Simulation summary

Q: What does HSE06@PBE give for CsLaS2 (space group R-3m) (+0.8% biaxial strain in the (11-20) plane)?
A: The calculated VBM–CBM gap is 3.3 eV.

Task: estimate the PBEsol+D3(BJ) result for tetragonal Cu2AgSbSe4 (space group I-42m, No. 121).
Answer: calculated VBM–CBM gap 0.0 eV

Q: What does r2SCAN+D3(BJ) give for trigonal Ti5SSe5Te4 (space group P3m1, No. 156) (keeping the Hf5SSe5Te4 lattice)?
A: The calculated VBM–CBM gap is 0.0 eV.

Q: What does hybrid DFT (HSE06) give for tetragonal Al5Ni2Ta (space group I4/mmm, No. 139) (under 6 GPa)?
A: The calculated VBM–CBM gap is 0.0 eV.

Task: estimate the hybrid DFT (HSE06) result for trigonal Zn2Au2Ba3P4 (space group P-3m1, No. 164) ((0001) plane strained biaxially by -3%).
Answer: calculated VBM–CBM gap 0.0 eV

Task: estimate the DFT (LDA) result for CrSn2O6 (space group P42/mnm).
Answer: calculated VBM–CBM gap 0.0 eV

Task: estimate the DFT (LDA) result for monoclinic C6H4FNO (space group P2_1, No. 4).
Answer: calculated VBM–CBM gap 0.5 eV

Task: estimate the DFT (LDA) result for hexagonal PbZr2P (space group P6_3/mmc, No. 194) ((10-10) plane strained biaxially by -1.5%).
Answer: calculated VBM–CBM gap 0.0 eV

Task: estimate the DD-RSH-CAM result for monoclinic C2H2N4O12 (space group P2_1/c, No. 14) ((010) plane strained biaxially by +1.2%).
Answer: calculated VBM–CBM gap 9.5 eV

Task: estimate the GW (G0W0 from r2SCAN) result for B-tantalum pentoxide ((001) plane strained biaxially by +1%).
Answer: calculated VBM–CBM gap 4.6 eV
Experimentally, unstrained Ta2O5 (phase not stated) has a band gap of 4.2 eV (300 K).

Task: estimate the HISS result for orthorhombic SnPbS2 (space group Amm2, No. 38) ((001) plane strained biaxially by -1%).
Answer: calculated VBM–CBM gap 1.0 eV
In the lab, unstrained SnPbS2 (Pnma) shows an optical gap of 1.05 eV.

Task: estimate the rSCAN result for tetragonal Zn4Sr2GeSi3 (space group P-4m2, No. 115) ((001) plane strained biaxially by -1%).
Answer: calculated VBM–CBM gap 0.0 eV

Task: estimate the DFT-PBEsol result for rhombohedral Y5N (space group R-3m, No. 166) (uniaxial strain ε = -1.5% along [1-100]).
Answer: calculated VBM–CBM gap 0.0 eV

Task: estimate the hybrid DFT (HSE06) result for Cu5S4Te (space group I-4).
Answer: calculated VBM–CBM gap 0.0 eV

Q: What does WC give for CaAgBi (space group P63mc) (at 4 GPa)?
A: The calculated VBM–CBM gap is 0.0 eV.

Task: estimate the DFT (LDA) result for TiRh2Al5 (space group Cm) (+1.6% uniaxial strain along [001], other dimensions held).
Answer: calculated VBM–CBM gap 0.0 eV